Computed values

crystal; method; remark; result
isolated Bi adatom on Rh(100); transition-state theory on r2SCAN+rVV10; "this method missed its lab check on barriers; the program warned about an electronic state"; "rate per path of hopping in the easiest direction (25 °C) 0.0010 s⁻¹; rate per path of hopping in the easiest direction (100 °C) 1.2 s⁻¹; rate per path of hopping in the easiest direction (250 °C) 3700 s⁻¹; rate per path of hopping in the easiest direction (400 °C) 320000 s⁻¹"
a single Ni adatom on Al(111) under 1.5% of biaxial tension; transition-state theory on RPBE with r2SCAN+rVV10's prefactor; "not checked against measurements; only a scale, as the barrier is under 3 kT"; "rate per path of hopping in the easiest direction (100 °C) 2.3e+11 s⁻¹; rate per path of hopping in the easiest direction (250 °C) 5e+11 s⁻¹; rate per path of hopping in the easiest direction (400 °C) 7.6e+11 s⁻¹"
individual Au adatom on W(110) at +1.5% (tensile) in-plane biaxial strain; transition-state theory on RPBE with r2SCAN+rVV10's prefactor; not checked against measurements; "rate per path of hopping in the easiest direction (25 °C) 6.3e+08 s⁻¹; rate per path of hopping in the easiest direction (100 °C) 2.8e+09 s⁻¹; rate per path of hopping in the easiest direction (250 °C) 1.5e+10 s⁻¹; rate per path of hopping in the easiest direction (400 °C) 3.8e+10 s⁻¹"
isolated Re adatom on Ir(100); transition-state theory on RPBE with r2SCAN+rVV10's prefactor; the same calculation in r2SCAN+rVV10 missed its lab check on barriers; "rate per path of hopping in the easiest direction (25 °C) 1.8e-13 s⁻¹; rate per path of hopping in the easiest direction (100 °C) 2e-08 s⁻¹; rate per path of hopping in the easiest direction (250 °C) 0.012 s⁻¹; rate per path of hopping in the easiest direction (400 °C) 19 s⁻¹"
individual Pt adatom on Au(111) at +1.5% (tensile) in-plane biaxial strain; transition-state theory on r2SCAN+rVV10; not checked against measurements; "rate per path of hopping in the easiest direction (25 °C) 9.5e+08 s⁻¹; rate per path of hopping in the easiest direction (100 °C) 4.6e+09 s⁻¹; rate per path of hopping in the easiest direction (250 °C) 2.7e+10 s⁻¹; rate per path of hopping in the easiest direction (400 °C) 7.4e+10 s⁻¹"
isolated antimony adatom on the clean (0001) face of alpha-phase Al₂O₃; transition-state theory on r2SCAN+rVV10; this method missed its lab check on barriers; "rate per path of hopping in the easiest direction (25 °C) 250 s⁻¹; rate per path of hopping in the easiest direction (100 °C) 24000 s⁻¹; rate per path of hopping in the easiest direction (250 °C) 4.4e+06 s⁻¹; rate per path of hopping in the easiest direction (400 °C) 7.8e+07 s⁻¹"
adsorbed Ir monomer on compressively strained Ag(111) (1.5%, biaxial); transition-state theory on PBEsol with r2SCAN+rVV10's prefactor; "not checked against measurements; functionals disagree on its spin; only a scale, as the barrier is under 3 kT"; "rate per path of hopping in the easiest direction (25 °C) 1.2e+11 s⁻¹; rate per path of hopping in the easiest direction (100 °C) 2e+11 s⁻¹; rate per path of hopping in the easiest direction (250 °C) 3.6e+11 s⁻¹; rate per path of hopping in the easiest direction (400 °C) 5.1e+11 s⁻¹"
S_1 on monolayer WS₂; transition-state theory on HSE06//r2SCAN+rVV10 with r2SCAN+rVV10's prefactor; "the same calculation in r2SCAN+rVV10 missed its lab check on barriers; assumes that the spin changes freely along the path"; "rate per path of hopping in the easiest direction (25 °C) 1.1e-11 s⁻¹; rate per path of hopping in the easiest direction (100 °C) 9.5e-07 s⁻¹; rate per path of hopping in the easiest direction (250 °C) 0.39 s⁻¹; rate per path of hopping in the easiest direction (400 °C) 510 s⁻¹"
a single Ni adatom on Ta(110) under 1.5% of biaxial tension; transition-state theory on PBEsol with r2SCAN+rVV10's prefactor; not checked against measurements; "rate per path of hopping in the easiest direction (25 °C) 1800 s⁻¹; rate per path of hopping in the easiest direction (100 °C) 110000 s⁻¹; rate per path of hopping in the easiest direction (250 °C) 1.3e+07 s⁻¹; rate per path of hopping in the easiest direction (400 °C) 1.8e+08 s⁻¹"
a single Cr adatom on bare RuAl(110); transition-state theory on r2SCAN+rVV10 with rev-vdW-DF2's prefactor; "this method missed its lab check on barriers; the program warned about an electronic state; the slab's magnetism may be an artefact"; "rate per path of hopping in the easiest direction (25 °C) 260 s⁻¹; rate per path of hopping in the easiest direction (100 °C) 31000 s⁻¹; rate per path of hopping in the easiest direction (250 °C) 7.3e+06 s⁻¹; rate per path of hopping in the easiest direction (400 °C) 1.5e+08 s⁻¹"
a single O adatom on Hf(0001); transition-state theory on RPBE with PBEsol's prefactor; "the same calculation in r2SCAN+rVV10 missed its lab check on barriers; the program warned about an electronic state; the slab's magnetism may be an artefact"; "rate per path of hopping in the easiest direction (25 °C) 0.59 s⁻¹; rate per path of hopping in the easiest direction (100 °C) 260 s⁻¹; rate per path of hopping in the easiest direction (250 °C) 270000 s⁻¹; rate per path of hopping in the easiest direction (400 °C) 1.3e+07 s⁻¹"
isolated B adatom on Cu(110); transition-state theory on RPBE with r2SCAN+rVV10's prefactor; "the same calculation in r2SCAN+rVV10 missed its lab check on barriers; the adatom is metastable, as it's lower once it enters or rearranges the surface"; "rate per path of hopping in the easiest direction (25 °C) 2.3e+09 s⁻¹; rate per path of hopping in the easiest direction (100 °C) 1.2e+10 s⁻¹; rate per path of hopping in the easiest direction (250 °C) 8.1e+10 s⁻¹; rate per path of hopping in the easiest direction (400 °C) 2.3e+11 s⁻¹"
single Ni atom adsorbed on monolayer 1T-ZrS₂; transition-state theory on PBEsol with r2SCAN+rVV10's prefactor; the same calculation in r2SCAN+rVV10 missed its lab check on barriers; "rate per path of hopping in the easiest direction (25 °C) 3.9e-08 s⁻¹; rate per path of hopping in the easiest direction (100 °C) 0.00042 s⁻¹; rate per path of hopping in the easiest direction (250 °C) 16 s⁻¹; rate per path of hopping in the easiest direction (400 °C) 5800 s⁻¹"
a single W adatom on two layers of pseudomorphic Ta on Mo(110); transition-state theory on RPBE with r2SCAN+rVV10's prefactor; "not checked against measurements; the added element's arrangement is assumed"; "rate per path of hopping in the easiest direction (25 °C) 44 s⁻¹; rate per path of hopping in the easiest direction (100 °C) 6000 s⁻¹; rate per path of hopping in the easiest direction (250 °C) 1.6e+06 s⁻¹; rate per path of hopping in the easiest direction (400 °C) 3.7e+07 s⁻¹"
isolated lead atom adsorbed on the graphene basal plane; transition-state theory on r2SCAN+rVV10; "this method missed its lab check on barriers; only a scale, as the barrier is under 3 kT"; "rate per path of hopping in the easiest direction (25 °C) 1.8e+11 s⁻¹; rate per path of hopping in the easiest direction (100 °C) 2e+11 s⁻¹; rate per path of hopping in the easiest direction (250 °C) 2.2e+11 s⁻¹; rate per path of hopping in the easiest direction (400 °C) 2.3e+11 s⁻¹"
a single Al adatom on Co(0001) under 1.5% of biaxial compression; transition-state theory on r2SCAN+rVV10 with RPBE's prefactor; "not checked against measurements; only a scale, as the barrier is under 3 kT"; rate per path of hopping in the easiest direction (400 °C) 1.6e+11 s⁻¹
individual Ti adatom on Pt(111) at +1.5% (tensile) in-plane biaxial strain; transition-state theory on PBEsol; not checked against measurements; "rate per path of hopping in the easiest direction (25 °C) 4e+07 s⁻¹; rate per path of hopping in the easiest direction (100 °C) 4.1e+08 s⁻¹; rate per path of hopping in the easiest direction (250 °C) 5.7e+09 s⁻¹; rate per path of hopping in the easiest direction (400 °C) 2.5e+10 s⁻¹"
individual silver atom adsorbed on Si(111) whose outermost atoms are each terminated by one fluorine atom; transition-state theory on PBEsol with r2SCAN+rVV10's prefactor; "the same calculation in r2SCAN+rVV10 missed its lab check on barriers; an idealized termination"; "rate per path of hopping in the easiest direction (25 °C) 1.3e+08 s⁻¹; rate per path of hopping in the easiest direction (100 °C) 8.4e+08 s⁻¹; rate per path of hopping in the easiest direction (250 °C) 7.2e+09 s⁻¹; rate per path of hopping in the easiest direction (400 °C) 2.4e+10 s⁻¹"
single Sn atom adsorbed on monolayer 1T-PtSe₂; transition-state theory on rev-vdW-DF2 with r2SCAN+rVV10's prefactor; the same calculation in r2SCAN+rVV10 missed its lab check on barriers; "rate per path of hopping in the easiest direction (25 °C) 3.7e+09 s⁻¹; rate per path of hopping in the easiest direction (100 °C) 1.3e+10 s⁻¹; rate per path of hopping in the easiest direction (250 °C) 5.4e+10 s⁻¹"
a single Ni adatom on Ru(0001) under 3% of biaxial compression; transition-state theory on RPBE with r2SCAN+rVV10's prefactor; not checked against measurements; "rate per path of hopping in the easiest direction (25 °C) 3.8e+09 s⁻¹; rate per path of hopping in the easiest direction (100 °C) 1.5e+10 s⁻¹; rate per path of hopping in the easiest direction (250 °C) 7.4e+10 s⁻¹; rate per path of hopping in the easiest direction (400 °C) 1.8e+11 s⁻¹"
single Sn adatom on the bare W termination of WC(0001); transition-state theory on rev-vdW-DF2 with r2SCAN+rVV10's prefactor; the same calculation in r2SCAN+rVV10 missed its lab check on barriers; "rate per path of hopping in the easiest direction (25 °C) 4.7e+07 s⁻¹; rate per path of hopping in the easiest direction (100 °C) 3.6e+08 s⁻¹; rate per path of hopping in the easiest direction (250 °C) 3.6e+09 s⁻¹; rate per path of hopping in the easiest direction (400 °C) 1.3e+10 s⁻¹"
a single Au adatom on Nb(110); transition-state theory on r2SCAN+rVV10; this method missed its lab check on barriers; "rate per path of hopping in the easiest direction (25 °C) 800000 s⁻¹; rate per path of hopping in the easiest direction (100 °C) 1.3e+07 s⁻¹; rate per path of hopping in the easiest direction (250 °C) 3e+08 s⁻¹; rate per path of hopping in the easiest direction (400 °C) 1.7e+09 s⁻¹"
isolated Cr adatom on Pd(111); transition-state theory on r2SCAN+rVV10 with PBEsol's prefactor; "this method missed its lab check on barriers; the slab's magnetism may be an artefact; only a scale, as the barrier is under 3 kT"; "rate per path of hopping in the easiest direction (100 °C) 1.9e+11 s⁻¹; rate per path of hopping in the easiest direction (250 °C) 3.9e+11 s⁻¹; rate per path of hopping in the easiest direction (400 °C) 5.7e+11 s⁻¹"
a single Ta adatom on monolayer 1T-HfS2; transition-state theory on rev-vdW-DF2 with r2SCAN+rVV10's prefactor; the same calculation in r2SCAN+rVV10 missed its lab check on barriers; "rate per path of hopping in the easiest direction (25 °C) 0.00021 s⁻¹; rate per path of hopping in the easiest direction (100 °C) 0.40 s⁻¹; rate per path of hopping in the easiest direction (250 °C) 2100 s⁻¹; rate per path of hopping in the easiest direction (400 °C) 250000 s⁻¹"
single Rh atom adsorbed on monolayer 1T-PtS₂; transition-state theory on rev-vdW-DF2 with r2SCAN+rVV10's prefactor; the same calculation in r2SCAN+rVV10 missed its lab check on barriers; "rate per path of hopping in the easiest direction (25 °C) 1.2e+07 s⁻¹; rate per path of hopping in the easiest direction (100 °C) 1.7e+08 s⁻¹; rate per path of hopping in the easiest direction (250 °C) 3.2e+09 s⁻¹; rate per path of hopping in the easiest direction (400 °C) 1.6e+10 s⁻¹"
a single W adatom on bare TaC(100); transition-state theory on rev-vdW-DF2 with r2SCAN+rVV10's prefactor; the same calculation in r2SCAN+rVV10 missed its lab check on barriers; "rate per path of hopping in the easiest direction (25 °C) 4.7e+07 s⁻¹; rate per path of hopping in the easiest direction (100 °C) 4.9e+08 s⁻¹; rate per path of hopping in the easiest direction (250 °C) 7e+09 s⁻¹; rate per path of hopping in the easiest direction (400 °C) 3.1e+10 s⁻¹"
single Fe atom adsorbed on monolayer 1T-SnS₂; transition-state theory on rev-vdW-DF2 with r2SCAN+rVV10's prefactor; the same calculation in r2SCAN+rVV10 missed its lab check on barriers; "rate per path of hopping in the easiest direction (25 °C) 0.00035 s⁻¹; rate per path of hopping in the easiest direction (100 °C) 0.65 s⁻¹; rate per path of hopping in the easiest direction (250 °C) 3500 s⁻¹; rate per path of hopping in the easiest direction (400 °C) 400000 s⁻¹"
single Sn adatom on the bare Ti termination of TiN(111); transition-state theory on r2SCAN+rVV10 with rev-vdW-DF2's prefactor; "this method missed its lab check on barriers; the program warned about an electronic state; the slab's magnetism may be an artefact"; "rate per path of hopping in the easiest direction (25 °C) 1.3e+10 s⁻¹; rate per path of hopping in the easiest direction (100 °C) 3.4e+10 s⁻¹"
Re/θ-TaN(0001) (single adatom, clean Ta-terminated surface); transition-state theory on rev-vdW-DF2; the same calculation in r2SCAN+rVV10 missed its lab check on barriers; "rate per path of hopping in the easiest direction (25 °C) 720000 s⁻¹; rate per path of hopping in the easiest direction (100 °C) 1.4e+07 s⁻¹; rate per path of hopping in the easiest direction (250 °C) 4.2e+08 s⁻¹; rate per path of hopping in the easiest direction (400 °C) 2.8e+09 s⁻¹"